Calculated properties

Pd4Te5Se3 in P3m1 by PBE (remark: doubtful: it includes the strain energy of another functional's geometry) => energy of mixing ΔE_mix (reference states: PdTe2 and PdSe2, both in space group P-3m1) -9.566 meV per atom